HSE06 gives Sc substituting for Hf adjacent to Y substituting for Hf in ordered Hf0.5Zr0.5O2 (space group Pc, #7) (polar orthorhombic phase, Hf and Zr in alternate (001) planes, charge -1, spin 1/2, about C1 symmetry, nucleus: Y with 7 O at 2.16 to 2.43 Å, part of the defect, 2.43 Å from the atom with the most spin) (remark: this charge is never the stable one) a net unpaired spin inside the atomic Voronoi polyhedron of 0.005 electrons, a p contribution to the site's PAW-sphere spin magnetisation of 0.007 electrons, a d-orbital spin population in the atom's PAW sphere of 0.002 electrons and an atomic f spin population ρ_f (PAW sphere) of 0.002 electrons. RPBE//rev-vdW-DF2 gives the reaction MoOCl3* → MoOCl2* + Cl* on Mo(110) precovered with 10.7 H per nm² (1.12 nm² cell) (remark: it may split as it lands; the barrier may be too low, as DFT didn't follow the whole path) an activation energy (E_a) relative to the adsorbed reactant state of 0.11 eV. rev-vdW-DF2 gives the reaction Ir(cod)* + O* → Ir(cyclo[CH2CH2CHCHCH2CHCHCH])* + OH* on Ir(100) (cod: 1,5-cyclooctadiene) (remark: this method missed its lab check) an activation barrier with respect to the separately adsorbed reactants of 1.08 eV. LAK ΔSCF on r²SCAN geometries gives an O atom (neighbours Zn at 1.97 Å (which has 4 O), In at 2.09 Å (4 O), In at 2.16 Å (6 O), Zn at 2.23 Å (4 O); 2.84 Å from the defect) at an O vacancy (charge 0; the missing O was bonded to 3 In; nearest metals In at 2.0 Å, In at 2.3 Å, In at 2.6 Å, Zn at 3.2 Å and Zn at 3.3 Å) in amorphous In-Zn oxide (In:Zn = 1:1) (remark: not checked against measurements; a learned potential made the glass; it may ionize in a larger cell) an O 1s BE shift vs. mean O BE of the defect-free film of 0.06 eV.